Calculated properties

crystal & system & theory & remark & result \\
\hline
HCHO* → CH$_{2}$* + O* on Ru(0001) with 1.3 2,3-dimethylbutadiene molecules per nm² preadsorbed & 1.59 nm² cell, dmbd: 2,3-dimethylbutadiene & harmonic transition-state theory on rev-vdW-DF2 & this method missed its lab check on clean surfaces' barriers & log10 of the forward rate constant in s⁻¹ at 200 °C 4.2; log10 of the forward rate constant in s⁻¹ at 300 °C 5.9; log10 of the forward rate constant in s⁻¹ at 400 °C 7.0; log10 of the reverse reaction rate per site in s⁻¹ at unit coverages and 300 °C -4.7 \\
substitutional Co at the Al site of the Σ5 (210)[001] symmetric tilt grain boundary in CsCl-type RuAl & Γ = 1/1.19 atoms/nm² & PBEsol & not checked against measurements & Rice-Wang change in work of separation per solute atom, solute at its most stable site on either fracture surface (negative if embrittling) 0.29 eV \\